{"formula": "CrSBr", "sg": "I41md", "xc": "DFT (PBE)", "atomic volume [Å³/atom]": 22.0}
{"formula": "Ir3Sn", "sg": "Pm-3m", "xc": "DFT (PBE)", "ΔHf [eV atom⁻¹]": 0.07}
{"formula": "GaI (gallium iodide)", "sg": "Fm-3m", "xc": "r2SCAN meta-GGA", "ΔHf [eV atom⁻¹]": -0.29}
{"formula": "Fe3Ni4As4", "sg": "I-42m", "xc": "r2SCAN meta-GGA", "atomic volume [Å³/atom]": 15.1}
{"formula": "CuAu-ordered CuInTe2", "xc": "DFT (PBE)", "crystal density [g/cm3]": 5.75, "energy above the convex hull of competing phases [meV per atom]": 3, "cohesive energy [eV atom⁻¹]": 2.94, "density of states at the Fermi level [per eV per atom]": 0.013, "expt.": "CuInTe2 (I-42d): cohesive energy = 2.78 eV per atom (heat of atomization); CuInTe2 (chalcopyrite, I-42d): density = 6.1 g/cm³"}
{"formula": "K4ZnAs2 (potassium zinc arsenide)", "sg": "R-3m", "xc": "r2SCAN+rVV10", "total magnetic moment per atom [Bohr magnetons per atom]": 0.00}
{"formula": "K-Ca-Bi compound KCaBi", "sg": "P-62m", "xc": "r2SCAN meta-GGA", "ΔHf [eV atom⁻¹]": -0.78}
{"formula": "ZnPH", "sg": "Pmn21", "xc": "r2SCAN meta-GGA", "total magnetic moment per atom [Bohr magnetons per atom]": 0.00}
{"formula": "Co3Sb4O6F6", "sg": "I-43m", "xc": "r2SCAN meta-GGA", "crystal density [g/cm3]": 5.30, "energy above the convex hull of competing phases [meV per atom]": 17, "cohesive energy [eV atom⁻¹]": 4.25}
{"formula": "Nb-Au compound NbAu2", "sg": "P6/mmm", "xc": "r2SCAN meta-GGA", "calculated band gap Eg [eV]": 0.00}
{"formula": "Li4ZnS3 (lithium zinc sulfide)", "sg": "P3m1", "xc": "HSE06 hybrid DFT", "calculated minimum direct band gap [eV]": 2.62}
{"formula": "Cr4As2O9", "sg": "P321", "xc": "r2SCAN+rVV10", "atomic volume [Å³/atom]": 11.8}
{"formula": "TlCl (thallium chloride)", "sg": "Pm-3m", "xc": "DD-RSH-CAM with spin-orbit coupling", "calculated DD-RSH-CAM minimum direct gap minus fundamental gap [eV]": 0.27}
{"formula": "Cs-Sn compound CsSn6", "sg": "Fm-3", "xc": "r2SCAN meta-GGA", "crystal density [g/cm3]": 4.06, "cohesive energy [eV atom⁻¹]": 2.85}
{"formula": "NpOsSi", "sg": "Pnma", "xc": "r2SCAN meta-GGA", "atomic volume [Å³/atom]": 17.8}
{"formula": "Dy5S7 (dysprosium sulfide)", "sg": "C2/m", "xc": "r2SCAN meta-GGA", "remark": "4f moments left out", "total magnetic moment per atom [Bohr magnetons per atom]": 0.00}